Computed values

| Formula | Space group | Case | Method | Result | experiment |
|---|---|---|---|---|---|
| Ta3GaC2 | P-3m1 | (0001) surface | r2SCAN meta-GGA | surface energy 2.05 J/m² | - |
| VBr2 | Pnn2, no. 34 | - | r2SCAN+rVV10 | formation energy -1.23 eV per atom | VBr2 (P-3m1): formation enthalpy = -365.3 kJ/mol (298 K) |
| LiFeSe2 | R3m, no. 160 | - | r2SCAN+rVV10 | formation energy -0.65 eV per atom | - |
| K2Fe2O(AsO4)2 | Pnma, no. 62 | - | r2SCAN+U | volume 14.7 Å³ per atom | - |
| TbH2Br | R-3m, no. 166 | - | r2SCAN+rVV10 | density 6.38 g/cm³; energy above competing phases -18 meV/atom | - |
| CsYbI3 | Pnma, no. 62 | - | r2SCAN meta-GGA | net magnetic moment 0.00 μB per atom | - |
| Cs2ZnSn | Cmcm | - | r2SCAN meta-GGA | calculated band gap 0.87 eV | - |
| Li4SiS4 | Pnma, no. 62 | - | r2SCAN meta-GGA | volume 18.2 Å³ per atom | - |
| MnMoBr4 | P-42c, no. 112 | - | r2SCAN+U+rVV10 | formation energy -0.86 eV per atom | - |
| KInBr2 | Pnma, no. 62 | - | G0W0 with the Bethe-Salpeter equation (from r2SCAN) | calculated optical gap by G0W0 and the Bethe-Salpeter equation 3.71 eV; energy of the lowest direct exciton by G0W0 and the Bethe-Salpeter equation 3.77 eV; calculated binding energy of the exciton that the optical gap counts 0.41 eV | - |
| CsCu2I3 | Cmcm, no. 63 | gap: HSE06 | the Bethe-Salpeter equation (on r2SCAN's bands) | binding energy of the lowest singlet exciton by the Bethe-Salpeter equation 0.376 eV; height of the first bright exciton above the lowest singlet 0.000 meV | exciton binding energy = 346 meV (single crystal) |
| MgMn4ZnAs4 | I-42m | - | r2SCAN meta-GGA | net magnetic moment 0.00 μB per atom | - |
| NiPSe3 | R-3 | - | r2SCAN+rVV10 | formation energy -0.28 eV per atom | - |
| GdPd3 | Pm-3m | - | r2SCAN meta-GGA | density 11.36 g/cm³; energy above competing phases -156 meV/atom; cohesive energy 4.93 eV/atom; states at Fermi level 0.26 per eV per atom | - |
| La2CuFeO6 | R-3, no. 148 | - | r2SCAN+U | largest atomic moment 3.75 μB; magnetisation 0.30 T | - |
| BeP2N4 | Fd-3m | - | DFT (PBE) | formation energy -0.44 eV per atom | - |